First-principles data

According to r²SCAN, Zn3CuLuCaAs4 in P3m1 has a K0 of 75 GPa.
At the r²SCAN+rVV10 level, DyHS in P-6m2 shows a K0 of 105 GPa.